| crystal | symmetry | method | result |
|---|---|---|---|
| BaZn₂ | C2/m | DFT-r2SCAN | width of hyperbolic range 0.00 eV; mean interband ε2 from 800 to 2500 nm 35 |
| K₂CeCoO₄ | I4̄ | r²SCAN+U shifted to the HSE06 gap | refractive index at 589 nm (across c) 1.99; refractive index at 589 nm (along c) 1.95 |
| ScCu₉Sn₂ | R3̄m | DFT-r2SCAN | formation energy -0.06 eV per atom |
| Ca5InSn4 | P4/mmm | DFT-r2SCAN | reflectance (450 nm) 40 %; reflectance (550 nm) 58 %; reflectance (633 nm) 66 %; reflectance (650 nm) 68 % |